First-principles data

crystal & space group & system & method & volume [Å³/atom] \\
\hline
AgBiZn & C2/m & -1.2% biaxial strain in the (010) plane & HSE & 22.6 \\
AlC$_{2}$Fe$_{6}$Sn & I4/mmm & - & GGA-PBEsol & 10.4 \\